optB86b-vdW run on tetragonal YNiHgSi2 in I-4m2 finished: E_form = -0.41 eV per atom